DFT results

At the MACE-MPA-0+D3(BJ) (machine-learned potential) level, neutral O_i in InGaSSe (space group C2/m, monoclinic) (24-atom host supercell, chemical potentials taken from the elemental phases) shows a defect formation energy of -1.1 eV.
According to PET-OMAD-S (machine-learned potential), Hf2Zr10AlGaSb4 (space group Imm2) has a formation energy from the elements of -0.6 eV/atom.
According to mBEEF, Tl_Al in ScFe2Al4 (space group I4/mmm, tetragonal) (1-in-16 replacement) has a DOS within ~0.4 eV of EF of 0.513 states/eV per atom, a spin polarization P close to the Fermi level of -10.91 %, a net spin magnetic moment per cell of 16.77 μB and a maximum spin magnetic moment on a single atom of 2.294 μB.
At the HSE06 hybrid DFT level, the (11-20) Au2SbTe surface (space group R-3m, rhombohedral) (film thickness 6.1 Å) (remark: doubtful: it includes the strain energy of another functional's geometry) shows an E_surf of 0.4 J m-2.
At the r2SCAN+rVV10 level, a sheet of InGa2Te3 (space group Cm, monoclinic) (layer number N = 1) shows a formation energy from the elements of -0.3 eV/atom.
At the HSE06 hybrid DFT level, the (110) Mg2Au3Bi surface (space group P4/mmm, tetragonal) (film thickness 4.7 Å) (remark: doubtful) shows a DOS within ~0.2 eV of EF of 0.453 states/eV per atom.
According to HSE12, a sheet of V2MnBr6 (space group C2/m, monoclinic) (2-layer-thick film) (remark: not the ground state) has a computed band gap of 4.3 eV.
According to GGA-PBEsol, neutral v_Nb (site 2 of 2) in TiNb2WAl12 (space group Cmm2, orthorhombic) (calculated in a cell of 48 atoms) has a DOS within ~0.4 eV of EF of 0.250 states/eV per atom.
According to r2SCAN meta-GGA, the (100) SrO2 surface (space group Immm, orthorhombic) (film thickness 14.7 Å) has a computed band gap of 2.2 eV.
According to r2SCAN meta-GGA, PtPdSi4 (space group R-3m, rhombohedral) has a volume per atom of 16 Å3/atom.
At the r2SCAN meta-GGA level, RbCO (space group Fmmm) shows a volume per atom of 18 Å3/atom.
According to sX-LDA, Hf_Sn in stannite Cu2ZnSnS4 (1-in-4 replacement) has a computed widest gap in the density of states around EF of 1.597 eV and a computed energy gap between occupied and unoccupied states of 1.597 eV.
According to GGA-PBEsol, full-Heusler TiNi2Sn has a DOS within ~0.4 eV of EF of 0.663 states/eV per atom.
At the r2SCAN meta-GGA level, a (001) film of Mn2Zn5 (about 10 Å thick ({11-23} on the underlying hexagonal axes), with Cr for the outermost Mn) shows a net magnetization of 1.1 μB per atom.
At the BEEF-vdW level, the (110) surface of YTi2Co3 (space group P4/mmm) (6.3 Å film) (remark: doubtful: it includes the strain energy of another functional's geometry) shows an E_surf of 1.6 J m-2.
According to GGA-PBEsol, NbWB (space group Cmcm, orthorhombic) has a computed band gap of 0.0 eV.
According to OFR2, Sr3TiAl2O9 (space group P-3m1, trigonal) (remark: doubtful: it includes the strain energy of another functional's geometry) has a formation energy from the elements of -2.9 eV/atom.
At the GGA-PBEsol level, CoPt5 (space group P-62m, hexagonal) shows an incompressibility of 269 GPa.
At the optPBE-vdW level, Hg7BiO8 (space group P1, triclinic) (pair arrangement: intermediate) (remark: doubtful: it includes the strain energy of another functional's geometry) shows a binding energy Eb of the defect pair (negative for attraction) of -0.487 eV.
According to r2SCAN meta-GGA, W_Sc (15-fold site) in Sc2CuGe2 (space group C2/m, monoclinic) (1-in-12 replacement) has a DOS within ~0.4 eV of EF of 0.457 states/eV per atom.
At the r2SCAN+rVV10 level, In_Ti in Ba2ZrTiO6 (space group Fm-3m, cubic) (1-in-4 replacement) (remark: doubtful) shows a net spin magnetic moment per cell of 0.997 μB.
According to r2SCAN+D3(BJ), N substituting for O in Ca4PtBiO (space group I4mm) (1 in 5) has a DOS within ~0.4 eV of EF of 0.297 states/eV per atom.
At the GGA-PBEsol level, neutral v_Cr in Hf2CrRh (space group P4/mmm, tetragonal) (calculated in a cell of 32 atoms) shows a DOS within ~0.4 eV of EF of 0.833 states/eV per atom, a spin polarization P close to the Fermi level of -32.24 %, a net spin magnetic moment per cell of 6.852 μB and a maximum spin magnetic moment on a single atom of 1.741 μB.
According to DFT-LDA, the (110) CoFe surface (space group Pm-3m, cubic) (film thickness 7.9 Å) has a net magnetization of 2.2 μB per atom.